Formula; System; Functional; Remark; Initial-state O 1s binding energy relative to the average for oxygen in the defect-free film [eV]; O 1s binding energy shift without final-state effects, relative to the same atom in the absence of the defect [eV]
a-InGaZnO₄; "O atom (bonded to 3 In; 2.97 Å from the defect) at an O vacancy holding two H (charge +2; as one H on metal and a hydroxyl; the missing O was bonded to 2 Ga and 1 Zn; nearest metals Ga at 2.0 Å, Zn at 2.1 Å, Ga at 2.5 Å, Ga at 3.1 Å and In at 3.4 Å)"; r2SCAN meta-GGA; "not checked against measurements; a learned potential made the glass; without the cell's charged background, about 0.2 eV higher per unit of positive charge; with the core hole its sign may differ"; -0.10; 0.43